Computed values

r²SCAN predicts that the L12 TiRh3(1 1 1) surface (13.2 Å thick) has a surface energy of 2.3 J/m².
SevenNet-0 (machine-learned potential) predicts that orthorhombic CsBi2F7 [Cmmm] (remark: without LO-TO splitting) has a highest zone-center phonon of 422 cm⁻¹.
WC predicts that CoPt3Ni2 [Cmmm] has a density of states within about 0.4 eV of the Fermi level of 1.315 states/eV per atom, a spin polarisation near the Fermi level of -39.78 % and a largest spin moment on one atom of 1.883 μB.
GGA-PBEsol gives a (110) film of Ta4WMo (about 9 Å thick, with Cr for the outermost W) a work function of 4.6 eV.